Calculated properties

## boundary in a bicrystal of WC-type TaN twinned on (11-28)
PBEsol + Landauer transport results
remark: the same calculation in r2SCAN missed its lab check on pure metals' clean boundaries; sensitive to the cell, as the crystal has few channels
resistance-area product: 54.8 fΩ m²
average reflection probability R: 64.2 %
area-normalized Landauer conductance: 0.01172 ×10¹⁵ S/m²

## 4H-SiC (space group P63mc), (Ti_{Si} + Mg_{Si}) complex, lowest-energy configuration for each charge state
HSE06 results
remark: the spin is unsure; not checked against measurements
acceptor ionization energy (-1/0): 0.65 eV
pressure coefficient of the (0/-1) transition level relative to the valence band maximum: 1 meV/GPa
pressure derivative of the (0/-1) level depth below the conduction-band minimum: 2 meV/GPa

## Si, (In_{Si} + Au_{Si}) complex, charge 0, spin 1, about C3v symmetry, nucleus: Si with 4 Si at 2.34 to 2.36 Å, 3.93 Å from the atom with the most spin, mean of 6 alike
HSE06 results
remark: the ground state is unsure; the isotropic part lacks core polarization
²⁹Si isotropic hyperfine coupling constant: -2.81 MHz
²⁹Si anisotropic HFCC A_aniso (A∥ = A_iso + 2A_aniso): -1.90 MHz

## reaction Ru(C6H6)(chd)* + O* → Ru(cyclo[CH2CHCHCHCHCH])(C6H6)* + OH* on Ru(10-11), chd: 1,3-cyclohexadiene
rev-vdW-DF2 results
remark: this method missed its lab check
energy barrier measured from the isolated adsorbed reactants: 2.22 eV

## WSi2 (space group I4/mmm), Be hopping between interstitial positions
RPBE on r2SCAN geometries results
remark: not checked against measurements
diffusion barrier along [001]: 2.63 eV
upper bound on the migration barrier for three-dimensional diffusion: 3.01 eV

## NbAs (space group I41md), freestanding 0.69-nm-thick (100)-oriented thin film, 4 layers of atoms, upper face decorated with ordered nitrogen adatoms at an areal density of 2.4 nm⁻²
PBEsol + non-self-consistent spin-orbit coupling on rescaled r2SCAN geometries results
remark: functionals differ widely on its moments; run without spin, though it may be magnetic
Fermi-level DOS normalized per conductor atom: 0.847 states/(eV atom)

## zircon-type HfSiO4, (Ti_{Hf} + Al_{Si}) complex, charge +2, spin 3/2, about C1 symmetry, nucleus: Al with 4 O at 1.69 to 1.81 Å, part of the defect, 1.81 Å from the atom with the most spin
HSE06 results
remark: the isotropic part lacks core polarization
²⁷Al principal hyperfine constant A_ii (smallest in magnitude): -13.5 MHz
intermediate-magnitude principal component of A(²⁷Al): -14.1 MHz
largest-magnitude principal value of the ²⁷Al hyperfine tensor: -15.1 MHz

## MgO, Hf_{Mg}, charge state +1, 1 unpaired electron, free-carrier scattering neglected, defect concentration 1 × 10²⁰ cm⁻³
r2SCAN + T-matrix and Boltzmann transport results
remark: this method missed its lab check on dopants that give free carriers; the defect's scattering is probably a little low; leaves out scattering by the defect's spin or reorientation
lattice thermal conductivity κ_L at room temperature for a boundary mean free path of 20 nm: 15.3 W/m-K
lattice thermal conductivity κ_L at room temperature for a boundary mean free path of 100 nm: 21.9 W/m-K
lattice thermal conductivity κ_L at room temperature for a boundary mean free path of 1000 nm: 27.2 W/m-K

## α-AlF3, Ag_{i}, using elemental reference phases for the atomic chemical potentials
HSE06 results
remark: a lower state may be missing; the guest may have taken a host atom's site; not checked against measurements
defect formation energy of the -1 charge state for E_F at the valence band edge: 15.20 eV

## ZrSiO4 (space group I41/amd), Al on Si's site next to P on Si's site, in its lowest form at each charge
r2SCAN results
remark: not checked against measurements
relaxation volume in charge state 0: 2.9 Å³
rate of change of formation energy with (001) in-plane biaxial tensile strain at charge 0: -29 meV/%
slope of defect formation energy vs. axial tensile strain, uniaxial stress in the [100] direction, q = 0: -14 meV/%

## CH3CH(CH3)NCCH3* → CH3CH(CH2)NCCH3* + H* on Co/Si-terminated CoSi2(110)
RPBE//rev-vdW-DF2 results
E_TS − E_IS, with the adsorbed reactant as initial state: 1.01 eV

## non-crystalline In-Zn oxide of metal composition In:Zn = 5:1, O atom (bonded to 3 In and 1 Zn; 2.78 Å from the defect) (the lower in coupling of 2 such) at an O vacancy (charge 0; the missing O was bonded to 3 In; nearest metals In at 1.5 Å, In at 1.9 Å, In at 2.7 Å, In at 2.8 Å and Zn at 2.9 Å)
LAK on r2SCAN geometries results
remark: such values missed their lab check; a learned potential made the glass
¹⁷O quadrupole coupling C_Q (eQV_zz/h): 1.20 MHz

## one He atom on free-standing graphene with a divacancy rebuilt as three pentagons and three heptagons, at the bottom of the physisorption potential well
r2SCAN+rVV10 results
distance from the midplane of the sheet: 3.00 Å
lateral offset from the center of the defect: 1.89 Å
Bader charge on He: 0.00 e
minimum He(guest)–C(sheet) distance: 3.37 Å
maximum atomic displacement in the sheet: 0.00 Å
total magnetic moment: 0.00 μ_B

## cubic Y2O3 (space group Ia-3), (V_{O} + Al_{Y}) complex, charge -1, spin 1/2, on the Y site with 6 O at a mean 2.28 Å, about C1 symmetry, nucleus: O with 4 Y at 2.25 to 2.31 Å, 4.16 Å from the atom with the most spin
r2SCAN on HSE06 geometries results
¹⁷O nuclear quadrupole coupling e²Qq/h: -0.84 MHz
spin density integrated over the atom's Voronoi cell: 0.026 electrons

## cubic BAs (space group F-43m), C migration by the interstitial mechanism, path: the lowest for long-range travel, charge 0
PBEsol results
remark: a change of spin could lower the barrier; not checked against measurements
lowest principal value of the migration dipole tensor, P_saddle − ⟨P_ground⟩ with the ground state averaged over its orientations (positive when it dilates the lattice): -6.8 eV
middle eigenvalue of ΔP = P_saddle − ⟨P_ground state⟩, with ⟨ ⟩ the average over orientations (positive for lattice expansion): -4.6 eV
highest principal value of the activation elastic dipole tensor (saddle point minus orientation-averaged ground state, positive for expansion): 13.6 eV

## surface reaction HI(a) → H(a) + I(a) over Si-terminated NbSi2(10-12) precovered by I at 5.2 per nm², periodic surface cell of 1.53 square nanometres
rev-vdW-DF2 results
remark: this method missed its lab check on clean surfaces' barriers; the surface itself rearranges; any barrier to entering the layer is left out; the saddle is mainly another motion than the bond's breaking
transition-state energy relative to the gas-phase reactant: -0.38 eV

## AlN(10-10) slab, initially bare, with Cl surface coverage of 13.0 atoms per square nanometre, in-plane supercell area: 0.93 nm2
r2SCAN+rVV10 results
remark: a rebuilt layer, which a real surface needn't reach
average Bader atomic charge before the modification, for lifted surface Al bonded to 4 of the added Cl: 2.50 e
final mean Bader charge on lifted surface Al with 4 bonds to added Cl: 2.46 e

## H elimination from adsorbed cyclo[C(CH2CH3)CH2CH2CH2CH] to adsorbed cyclo[C(CH2CH3)CH2CH2CHCH] plus adsorbed H on the Al-terminated Ni2Al3(10-11) surface
harmonic transition-state theory on rev-vdW-DF2 results
remark: this method missed its lab check on barriers
base-10 logarithm of the forward reaction rate constant in s⁻¹ at 200 °C: 4.0
base-10 logarithm of the forward reaction rate constant in s⁻¹ at 300 °C: 5.6
base-10 logarithm of the forward reaction rate constant in s⁻¹ at 400 °C: 6.7
log10 of the backward rate constant in site⁻¹ s⁻¹ at 300 °C and unit coverages: 3.9
log₁₀ of the surface reaction probability per collision from the gas phase at 300 °C: 0.0

## Ru35Mo65 as a non-crystalline solid, melt-quench model
PBEsol results
remark: not fully relaxed; a learned potential made the glass
typical Ru–Ru NN distance: 2.59 Å
typical Ru–Mo distance (closest Mo to each Ru): 2.52 Å
typical Mo–Mo NN distance: 2.56 Å

## amorphous In-Ga-Zn-O (In:Ga:Zn = 2:1:3), O atom (neighbours Ga at 1.87 Å (which has 4 O), Zn at 2.03 Å (4 O), In at 2.06 Å (3 O), Zn at 2.17 Å (4 O); 3.27 Å from the defect) at an O vacancy (charge +2; the missing O was bonded to 2 In and 2 Zn; nearest metals In at 2.4 Å, In at 2.4 Å, Zn at 2.6 Å, Zn at 3.4 Å and Zn at 3.5 Å), broadening = 1 eV, energy calibrated to expt. ZnO peak
r2SCAN with half a core hole results
remark: not checked against measurements; a learned potential made the glass
absolute height of the 1st of 2 peaks in the oxygen K-edge absorption spectrum: 1.17 Mb
O K-edge absorption cross section at the 2nd of 2 peaks: 0.90 Mb

## α-cristobalite SiO2(101) with 2.4 OSiMe3 and 2.4 OH per nm², surface O atom (bonded to H and Si, and to B of the adsorbate; 3.3 Å below the adsorbate-free surface's top heavy atom) beside intact adsorbed BH3, coverage 0.61 per nm²
r2SCAN ΔSCF on r2SCAN+rVV10 geometries results
remark: its lab check passed, but had no case like this; one of several forms of this termination; at best metastable, as a reacted form is lower
O 1s binding energy (referenced to the vacuum level of the adsorbate-free surface, calibrated to one measured line): 539.27 eV
O 1s core-level shift with respect to the substrate line: 2.00 eV
O 1s XPS shift due to initial-state effects, measured from the substrate's own peak: 1.72 eV
final-state (screening) contribution to the O 1s binding energy shift from the substrate line: 0.28 eV

## F absorbed interstitially just under the Si-terminated NiSi2(111) surface, F adlayer at 9.8 at./nm² (5 at./cell), most weakly held atom buried at its energetically preferred site no more than 2.58 Å down, rest of the layer still on the surface
rev-vdW-DF2 results
max. host atom displacement (combined effect of all F in the cell): 1.60 Å
energy needed to deform the host lattice to accommodate all F atoms in the cell: 2.72 eV

## oxygen vacancy after N addition in the near-interface region of Al2O3 (amorphous) on In2O3(001) (bixbyite), in the bixbyite In2O3 region, d = 2.4 Å from interface 1
HSE06 results
remark: one site in one model; the passivant doesn't stay bonded at the defect; the defect moves or rebonds away from this site; includes a wider rearrangement of the stack; an unsure charge correction; this method missed its lab check
(+5/+4) charge-transition level measured from the valence-band top of bixbyite In2O3: 0.99 eV

## individual silver atom adsorbed on the (111) surface of aluminum under an equibiaxial compressive strain of 3%
r2SCAN+rVV10 results
remark: this method missed its lab check on metal adatoms
E_ad, free-atom reference (negative for exothermic adsorption): -2.208 eV